Computed values

[DFT (r2SCAN)] Sc4FeIr in C2/c: formation enthalpy = -0.4 eV/atom
[DFT (r2SCAN)] TiNbFe4 in F-43m: formation enthalpy = -0.1 eV/atom
[DFT (r2SCAN)] La3Pt2Cu2Ge4 in Immm: formation enthalpy = -0.8 eV/atom
[DFT (r2SCAN)] Sc4Rh2Pd3 in P-3m1: formation enthalpy = -0.9 eV/atom
[DFT (r2SCAN)] Zr5Si3Sb in P6_3/mcm: formation enthalpy = -0.7 eV/atom
[DFT (r2SCAN)] Pu2Pd2In in P4/mbm: formation enthalpy = -0.7 eV/atom
[DFT (r2SCAN)] Ho10Mn13C18 in I-43m: formation enthalpy = -0.4 eV/atom
[r²SCAN+rVV10] PaHTe2 in R3m: formation enthalpy = -0.9 eV/atom
[DFT (r2SCAN)] Rb3Cu2HgF9 in P-3m1: formation enthalpy = -2.3 eV/atom
[DFT (r2SCAN)] Ba8RhIn2 in C2/m: formation enthalpy = -0.3 eV/atom
[r²SCAN+U] Pu2O(PO4)2 in C222_1: formation enthalpy = -3.0 eV/atom
[r²SCAN+rVV10] Ga(PHS3)(SH) in P1: formation enthalpy = -0.3 eV/atom
[r²SCAN+rVV10] C4H2Cl2N2 in P2_1/c: formation enthalpy = 0.0 eV/atom
[r²SCAN+U] Ba3Fe2PtO9 in P6_3mc: formation enthalpy = -2.1 eV/atom
[r²SCAN+rVV10] Rb3AsCl7 in P4/mbm: formation enthalpy = -1.6 eV/atom
[r²SCAN+U] FeTe3O7Br in P21/c: formation enthalpy = -1.2 eV/atom